Q: What does rev-vdW-DF2 give for PtP2SnSe6 in C2 (-0.5% uniaxial strain along [001])?
A: The lattice constant a is 6.651 Å, the lattice constant b is 11.56 Å, the lattice constant c is 7.003 Å, the density is 5.412 g/cm³, the mean distance to the nearest neighbour is 2.307 Å and the shortest distance from Sn to its first shell of neighbours is 2.858 Å.

Task: estimate the MACE-MPA-0 (machine-learned potential) result for ordered Ge0.25Si0.75O2 in P3.
Answer: formation energy -2.67 eV/atom

Q: What does GFN1-xTB (tight binding) give for CSi5N8 in R-3m?
A: The theoretical smallest direct gap is 0.622 eV.

Q: What does MACE-MPA-0 (machine-learned potential) give for Sc2InP3 in P-6m2?
A: The formation energy is -0.85 eV/atom.